Compound	Case	Theory	Remark	Infrared intensity (per cell, field normal to the surface) [km/mol]
α-cristobalite SiO2(101) with a single-silanol density of 4.9 nm⁻²	band of the torsion of OH bonded to Si (mixed with the bend of SeH bonded to Hf; one mode per cell) at the reacting site after the step O-HfCl3* + H2Se → O-HfCl2(SeH)* + HCl (earlier: HfCl4 binds at O-H and loses Cl as HCl), slab model with a cell area of 1.6 nm²	HSE06-D3(BJ)	not checked against measurements; the product may have lower forms; less sure, as it couples to atoms that were held	0.9